When SrCoF₆ [R3̄m] (+1.5% uniaxial strain along [1-100]) is calculated with GGA-PBEsol, the average DOS within approximately ±0.2 eV of the Fermi level is 0.778 states/eV per atom, the spin polarization ratio near the Fermi energy is -99.97 % and the largest single-site spin moment (m_max) is 0.735 μB.

We ran GGA-PBEsol on Hf₂CuPd [Fm3̄m] and found that its average DOS within approximately ±0.2 eV of the Fermi level is 0.995 states/eV per atom and its average Fermi velocity is 3.831 10⁵ m/s.

When MoSi2-type Ti₂Zn is calculated with SCAN, the average DOS within approximately ±0.2 eV of the Fermi level is 0.856 states/eV per atom and the average Fermi velocity is 3.020 10⁵ m/s.

When VS₂ [R3̄m] is calculated with HSE06 hybrid DFT (remark: not the ground state; doubtful), the average DOS within approximately ±0.2 eV of the Fermi level is 0.646 states/eV per atom and the average Fermi velocity is 3.598 10⁵ m/s.